We ran DFT (PBEsol) on orthorhombic CaSr2BaS4 (space group Cmmm) (-1% biaxial strain in the (001) plane) (remark: doubtful) and found that its me* is 0.41 mₑ.
When monoclinic PbCdMg2SeTe3 (space group Pm) is calculated with AM05, the me* is 0.25 mₑ.
When tetragonal CuAu3S2 (space group I4_1/amd) is calculated with r2SCAN meta-GGA, the me* is 0.20 mₑ.
We ran DFT (PBEsol) on K2MgCl2I2 (space group I4/mmm) and found that its me* is 0.39 mₑ.
When Ca2MnSbO6 (space group C2/m) (+2.4% shear strain between [001] and [010]) is calculated with r2SCAN meta-GGA (remark: not the ground state), the me* is 1.22 mₑ.
When triclinic Al3Ga4As7 (space group P1) is calculated with mBJ, the me* is 0.12 mₑ.
We ran rVV10 on monoclinic C10H8I2N2Pt (space group C2/c) (at 1 GPa) (remark: doubtful) and found that its me* is 2.56 mₑ.
We ran TPSS on orthorhombic hafnium oxide (space group Pca2_1) and found that its me* is 1.80 mₑ.
When tetragonal Ti3SnPb2O9 (space group P4/mmm) (at 2 GPa) is calculated with DFT (PBEsol) (remark: doubtful), the me* is 0.61 mₑ.
When rhombohedral Al6N5As (space group R3) (+1% biaxial strain in the (0001) plane) is calculated with rSCAN, the me* is 0.26 mₑ.
We ran DFT (PBEsol) on monoclinic tantalum pentoxide (space group C2/m) (-2.25% biaxial strain in the (010) plane) and found that its me* is 0.67 mₑ.
When orthorhombic GaSnBO4 (space group Pnma) is calculated with r2SCAN meta-GGA, the me* is 0.79 mₑ.
When orthorhombic Cd2Zn2SSeTe2 (space group Amm2) is calculated with PBEsol+D3(BJ) (remark: doubtful: the differences between the cells may be largely numerical noise or rounding), the me* is 0.09 mₑ.
When orthorhombic CI3F (space group Pnma) (at 4.5 GPa) is calculated with HSE06+D3(BJ) (remark: doubtful), the me* is 1.25 mₑ.
When rhombohedral HgRb2Cs2Sb2 (space group R-3m) (-2% biaxial strain in the (0001) plane) is calculated with HSE06 hybrid DFT, the me* is 0.28 mₑ.
We ran LAK on 3R-copper aluminum oxide (+2% uniaxial strain along [0001]) and found that its me* is 0.68 mₑ.